When the reaction F* + SiMe3* → SiMe3F (ligand's removal by a reducing agent's fragment; following SiMe3F → SiMe3* + F*; the grafted Si is bonded to one Ir of the surface) on bare Ir(111) facet (surface supercell of 1.02 nm²) is calculated with r2SCAN+rVV10 (remark: not checked against measurements; other bonds change too), the reverse barrier (from the adsorbed products) is 1.25 eV.

When the reaction Hf(NEtMe)4 → Hf(NEtMe)3* + NEtMe* (dissociative adsorption) on bare α-quartz SiO2(0001), closed by siloxane bridges (1.44 nm² cell) is calculated with rev-vdW-DF2//r2SCAN+rVV10 (remark: r2SCAN+rVV10 missed its lab check on barriers; another bond may react more easily; may be largely strain), the reverse barrier is 0.03 eV.

When an unsaturated bond on a Si atom bonded to three other Si atoms, close to the interface of Al2O3 on Si(001) (0.5 Å into the Si from interface 2, the lower (001) face of Si against Al2O3, total charge 0, reaction: among the atoms of Si• + HCl, a step that breaks O-H) is calculated with LC-ωPBE (remark: one path at one site in one model; a more direct path may be much lower; an end point may not be fully relaxed; more than one step, with one saddle converged; the path dips below its end; not checked against measurements), the reverse barrier is 0.47 eV.

When the reaction GaCl(g) + NH2* → NH(GaHCl)* (insertion in a surface bond) at a surface Al atom on H/AlN(0001), with the reaction site excluded from the H coverage (three out of four top-layer atoms carry H, as does an Al next to the site, 1.00 nm² simulation cell) is calculated with rev-vdW-DF2//r2SCAN+rVV10 (remark: not checked against measurements; a lower path may exist; other bonds change too; the surface rearranged as it relaxed), the reverse barrier is 1.76 eV.

When the etch step *AsH2 + *AsH → *As + AsH3(g) (AsH3 forming from AsH2 and a neighbouring AsH; once the site has reacted with 3 HCl) on (110) face of In0.5Ga0.5As with no preadsorbed species (in-plane cell area of 1.46 nm²) is calculated with RPBE//r2SCAN+rVV10 (remark: not checked against measurements; a higher saddle may lie on the way; the alloy is an ordered stand-in; the initial surface may have a lower form; the product's form varies between like surfaces; the saddle covers only a later part of the step; the saddle covers only part of the step), the reverse barrier (from the adsorbed products) is 0.57 eV.

We ran DFT-HSE06 on a Si dangling bond with two Ge back bonds and one O back bond near the interface between a HfO2/SiO2 stack and Si0.75Ge0.25(001) strained to the Si lattice constant (0.4 Å into the Si0.75Ge0.25 from interface 4, the lower (001) face of Si0.75Ge0.25 against SiO2, total charge 0, reaction: Si-H + H2S → Si-SH + H2) (remark: one path at one site in one model; more than one step, with one saddle converged; the products have a lower arrangement; not checked against measurements) and found that its reverse barrier is 1.14 eV.

We ran DFT-r2SCAN on a Ge dangling bond (backed by three Ge) near the interface of SiO2 on Ge(001) (0.7 Å into the Ge from interface 1, total charge 0, reaction: Ge• + NH3 → Ge-NH2 + H) (remark: one path at one site in one model; the released atom ends up bonded, not free; the bonds that change differ from those named; the end differs between HSE06 and r2SCAN; not checked against measurements) and found that its reverse barrier is 0.91 eV.

When the etch step *GaCl + HCl(g) → *GaCl-Cl + H (on 1 As), where Cl is shared with Ga (HCl splitting its H-Cl bond; once the site has reacted with 1 HCl) on (110) face of GaAs with no preadsorbed species (in-plane cell area of 1.35 nm²) is calculated with HSE06-D3(BJ)//r2SCAN+rVV10 (remark: not checked against measurements; a barrierless path may exist; a higher saddle may lie on the way; a lower path may exist; the molecule first splits at other atoms; the saddle covers only a later part of the step; the saddle covers only part of the step), the reverse barrier is 0.07 eV.

We ran ωB97M-V//r2SCAN+rVV10 on the etch step (*Si)SiF3 → *SiF + SiF2(g) (SiF2 leaving; once the site has reacted with 2 F2; Ge in place of one of the site's Si neighbours) on mono-F-terminated Si(100)-(2×1) (one F bonded to each dimer atom) (cell area 1.18 nm²) (remark: r2SCAN+rVV10 missed its lab check on barriers) and found that its reverse barrier (from the adsorbed products) is 0.24 eV.

We ran rev-vdW-DF2//r2SCAN+rVV10 on the etch step *Zn + *OH + HF(g) + H2O(g) → *Zn-F + H2O(g) + H2O(g) (HF turning OH into H2O, with H2O as the proton's relay) on hydroxylated (0001) surface of wurtzite ZnO, with bridging OH at 5.6 nm⁻² (in-plane cell area of 1.08 nm²) (remark: not checked against measurements; a higher saddle may lie on the way; other bonds change too; the polar slab has an unscreened field; the saddle covers only a later part of the step; the saddle covers only part of the step) and found that its reverse barrier (from the adsorbed products) is 0.45 eV.

When a dangling bond of N3≡Ga• type near the SiO2 interface with both polar faces of Al0.25Ga0.75N (0.6 Å into the Al0.25Ga0.75N from interface 1, the metal face, (0001), of Al0.25Ga0.75N against SiO2, total charge 0, reaction: among the atoms of Ga-H + H′2, a step that breaks Ga-H and H-H and forms Ga-O and H-H) is calculated with DFT-r2SCAN (remark: one path at one site in one model; a more direct path may be much lower; the H2 is bound to the site; the products have a lower arrangement; not checked against measurements), the reverse barrier is 0.07 eV.

When a near-interface Si dangling bond with three Si back-bonds at SiO2/Si(001) in model 3 (0.8 Å into the Si from interface 2, total charge 0, reaction: Si• + NH3 → Si-NH2 + H) is calculated with DFT-HSE06 (remark: one path at one site in one model; the bonds that change differ from those named; the released atom ends up bonded, not free; the products have a lower arrangement; not checked against measurements), the reverse barrier is 0.72 eV.

When the etch step (*N)2Si(OH)2 + H2O(g) + NH3(g) → (*N)Si(OH)3 + *NH + NH3(g) (H2O breaking the Si-N back bond, with NH3 as the proton's relay; once the site has reacted with 1 H2O; the site also has a dative bond to *NH2) on β-Si3N4(0001) passivated by 6.0 NH2 and 6.0 NH per nm² (cell area 1.50 nm²) is calculated with ωB97M-V//r2SCAN+rVV10 (remark: r2SCAN+rVV10 missed its lab check on barriers; a barrierless path may exist; a higher saddle may lie on the way; a lower path may exist; other bonds change too; the saddle covers only a later part of the step; the saddle covers only part of the step), the reverse barrier (from the adsorbed products) is 3.71 eV.

We ran HISS on an As dangling bond (backed by two Ga and one As) near the interface of Al2O3 on As-terminated GaAs(001) (1.2 Å into the GaAs from interface 1, the upper As-terminated (001) face of GaAs against Al2O3, total charge 0, reaction: As-H → bare As + H in a nearby bond) (remark: one path at one site in one model; the bonds that change differ from those named; an end point may not be fully relaxed; more than one step, with one saddle converged; the path dips below its end; the products have a lower arrangement; not checked against measurements) and found that its reverse barrier is 0.72 eV.

We ran r2SCAN+rVV10 on the reaction SiH2Cl2 → SiH2Cl* + Cl* (dissociative adsorption) on bare Cu(110) facet (surface supercell of 1.08 nm²) (remark: this method missed its lab check on barriers; a lower path may exist; other bonds change too) and found that its reverse barrier is 1.11 eV.

We ran RPBE//r2SCAN+rVV10 on the reaction O-H* + Ga2Cl6 → O-Ga2Cl5* + HCl (first ligand exchange) on hydroxylated α-Al2O3(0001), with 15.3 bridging OH per nm² (1.37 nm² cell) (remark: r2SCAN+rVV10 missed its lab check on barriers; a barrierless path may exist; a higher saddle may lie on the way; other bonds change too) and found that its reverse barrier (from the adsorbed products) is 0.60 eV.

When a regular Si-O bond near the interface of amorphous SiO2 on β-Ga2O3(-201) (1.7 Å into the amorphous SiO2 from interface 1, total charge 0, reaction: Si-O + H2 → Si-H + H-O) is calculated with HISS (remark: one path at one site in one model; the bonds that change differ from those named; an end point may not be fully relaxed; more than one step, with one saddle converged; not checked against measurements), the reverse barrier is 1.67 eV.

We ran ωB97M-V//r2SCAN+rVV10 on the reaction OH* + EtSH → SEt* + H2O (surface group's replacement) on hydroxylated hexagonal La2O3(0001), with 10.0 OH per nm² (1.20 nm² cell) (remark: not checked against measurements; a barrierless path may exist; a higher saddle may lie on the way; a lower path may exist; the product isn't quite the equation's; the saddle covers only a later part of the step; the saddle covers only part of the step) and found that its reverse barrier (from an intermediate) is 0.11 eV.

When the ligand transfer F* + HBr → Br* + HF, which hands Br to a top Ca atom (originally bonded to 7 F) on CaF2(111) facet (cell area 1.52 nm²) is calculated with rev-vdW-DF2//r2SCAN+rVV10 (remark: r2SCAN+rVV10 missed its lab check on barriers; a barrierless path may exist; a higher saddle may lie on the way; the saddle covers only a later part of the step; the saddle covers only part of the step), the reverse barrier (from the adsorbed products) is 0.28 eV.